DFT results

Q: What does r2SCAN+rVV10 give for C16H11ClO (P1)?
A: The formation energy from the elements is -0.09 eV/atom.